Within DFT-PBE, Au$_4$In$_3$Sn (Pmm2) (remark: doubtful: the k-mesh, or the interpolation on it, may be too coarse) is found to have a density of electronic states g(E) within roughly 0.2 eV on either side of the Fermi level of 0.317 states/eV per atom.
CuAl$_3$ (Cmmm) was studied in WC, where its density of electronic states g(E) within roughly 0.2 eV on either side of the Fermi level equals 0.342 states/eV per atom and its mean Fermi velocity ⟨v$_F$⟩ equals 11.30 10⁵ m/s.